{"formula": "(110)-oriented cubic Mn₂FeGe surface", "sg": "F4̄3m", "case": "t_film = 4.0 Å", "xc": "PBEsol+DMFT", "long-time d-shell moment in the paramagnet (maximum over sites) [Bohr magnetons]": 3.777, "largest instantaneous d-shell magnetic moment [Bohr magnetons]": 3.882}
{"formula": "tetragonal SrMoNiP₂", "sg": "I4̄m2", "xc": "PBEsol+DMFT", "long-time d-shell moment in the paramagnet (maximum over sites) [Bohr magnetons]": 0.164, "largest instantaneous d-shell magnetic moment [Bohr magnetons]": 1.744}